Calculated properties

1. a-InGaZnO (In:Ga:Zn = 3:1:1), In atom (bonded to 5 O; to 6 O without the defect; 2.57 Å from the defect) at an O vacancy (charge 0; the missing O was bonded to 4 In; nearest metals In at 1.8 Å, In at 2.1 Å, In at 2.4 Å, In at 2.6 Å and In at 3.8 Å): LAK on r²SCAN geometries (remark: such values missed their lab check, which had only other elements; a learned potential made the glass) ¹¹⁵In nuclear quadrupole coupling constant (C_Q) -201 MHz